First-principles data

compound & symmetry & case & method & remark & result \\
\hline
a-In-Zn-O (cation ratio In:Zn = 1:1) & - & O atom (bonded to 2 In and 1 Zn; 3.37 Å from the defect) at an O vacancy with one H 3.6 Å away (charge -1; as H on metal; the missing O was bonded to 1 In and 3 Zn; the metals nearest to the vacant site are In at 2.0 Å, Zn at 2.1 Å, In at 2.4 Å, In at 2.6 Å and Zn at 3.1 Å) & r2SCAN meta-GGA & such values missed their lab check; a learned potential made the glass; it may ionize in a larger cell; metals trap two of the electrons, and in HSE06 such forms are almost never as stable as charge +1 & ¹⁷O quadrupole coupling C_Q (eQV_zz/h) 4.98 MHz; EFG asymmetry parameter η 0.61 \\
interstitial H in amorphous InGaZnO4 of low density (4.75 g/cm³) & - & 168-atom sample no. 4 & HISS + transition-state theory with r2SCAN prefactors & a learned potential made the glass; the activation energy is too high, to judge by measurements & E$_{a}$ of defect diffusion in charge state +1, 100–400 °C 1.09 eV; log10 D$_{0}$ (cm²/s), q = +1, 100–400 °C -2.3 \\
gas-phase reaction MoCp2 + Si(OH)(NH2)3 → MoH(OSi(NH2)3)Cp2 & - & second reactant: a molecular model of a silanol on nitride; surface modeled: silicon nitride & PW6B95-D3(BJ)//ωB97X-D3(BJ) & not checked against measurements & singlet TS enthalpy relative to isolated reactants (T = 298 K) 25.3 kJ mol⁻¹ \\
RuSi & Pm-3m & vacancy-mediated tantalum diffusion, Ru-site substitutional–vacancy pair, vacancy also on the Ru site & PBEsol on r2SCAN geometries & not checked against measurements & E$_{b}$(solute–vacancy), with E$_{b}$ > 0 for attraction -0.05 eV \\
substitutional Ru on the Si site 0.5 Å below the Si/Ti-terminated C54-TiSi$_{2}$(131) surface & - & axis convention a < b < c, Ru relaxes away from the substitutional site & rev-vdW-DF2 & this method missed its lab check on pure metals; a host atom moved far off its site & reaction energy ΔE for host + Ru(s) → Ru-substituted host + Si(s) 0.42 eV; seg. energy (ref. like site at depth 4.6 Å, negative favors this site) -1.00 eV \\
Rh atom inserted into amorphous La$_{2}$Si$_{2}$O$_{7}$ & - & q = +1, E$_{F}$ = E$_{g}$/2 above the VBM, average of the lowest-energy sites of all cells & r2SCAN+rVV10 on r2SCAN geometries & not checked against measurements; a learned potential made the glass; the glass settled further in some cells & incorporation energy with respect to bulk Rh 1.79 eV; E$_{sol}$ vs. isolated Rh atom -4.00 eV \\
Rh(C$_{2}$H$_{4}$)$_{2}$(acac) on Rh(111) with 6.4 CH$_{3}$ nm⁻² preadsorbed & - & 1.57 nm² cell, acac: acetylacetonate & rev-vdW-DF2 & this method missed its lab check on clean surfaces & adsorption energy (negative values indicate binding) -0.90 eV \\
wurtzite AlN doped with Y (16.7% of all cation sites), with the dopants restricted to alternating c-planes & - & zero stress, Al$_{40}$Y$_{8}$N$_{48}$ supercell, homogeneous polarization switching via the layered hexagonal phase & r2SCAN+rVV10 & - & average volume per cation in the transition-state structure 21.98 Å^3; c/a (TS) 1.280; calculated band-gap energy (at the transition state) 2.5 eV \\
F-43m ZnTe containing 5.6×10²⁰ cm⁻³ of Ga_Zn defects (3.12% of Zn sites) & - & neutral dopant repeated periodically, cell clamped at the dopant-free r2SCAN+rVV10 lattice, SO coupling ignored & TASK on r2SCAN geometries & not checked against measurements & calculated ⟨E⟩ − E$_{v}$ of the majority-spin impurity band in the bandgap 1.83 eV; calculated E$_{bottom}$(in-gap impurity band, majority spin) − E$_{V}$ 1.57 eV; calculated energy above E$_{v}$ of the top of the majority-spin impurity band in the band gap 1.90 eV; electron occupancy of the in-gap impurity band in the majority-spin channel 100 %; Ga contribution to the majority-spin impurity band in the band gap 31 %; in-gap IB weight on the NN atoms of Ga (majority spin, ↑) 51 % \\
zinc-blende GaAs & F-43m & B on Ga's site next to interstitial H, charge +1, Cs symmetry, local vibrational mode: the 2nd highest of 6, shared by the defect's B and H & r2SCAN meta-GGA & the structure may be metastable in r2SCAN & harmonic vibrational frequency 617 cm⁻¹; vibrational wavenumber in the harmonic approximation using a cell with 64 sites and a single k point 614 cm⁻¹; harmonic wavenumber ν̃ after ¹¹B → ¹⁰B isotope substitution of the defect boron atom 627 cm⁻¹ \\
amorphous In-Ga oxide (In:Ga = 2:1) & - & O atom (neighbours In at 2.05 Å (which has 6 O), In at 2.12 Å (6 O), In at 2.17 Å (6 O), In at 2.65 Å (5 O); 2.75 Å from the defect) at an O vacancy (charge 0; the missing O was bonded to 2 In and 1 Ga; nearest metals In at 1.6 Å, Ga at 1.7 Å, In at 2.6 Å, In at 3.3 Å and In at 3.6 Å) & LAK on r2SCAN geometries & such values missed their lab check; a learned potential made the glass & ¹⁷O quadrupole coupling C_Q (eQV_zz/h) -3.71 MHz; EFG asymmetry parameter η 0.58 \\
monoclinic ZrO$_{2}$(-111) hydroxylated to 4.5 bridged OH groups/nm² & - & surface Zr atom (bonded to 6 O, and to O of the adsorbate; 1.5 Å below the adsorbate-free surface's top heavy atom; one of 2 alike) beside intact adsorbed Hf(OMe)4, adsorption density 0.75 nm⁻² & HSE06 ΔSCF on r2SCAN+rVV10 geometries & its lab check passed, but had no case like this; a bond of the surface opens; less sure for a transition metal in a compound & ΔBE(Zr 3d5/2) vs. the substrate peak 0.01 eV \\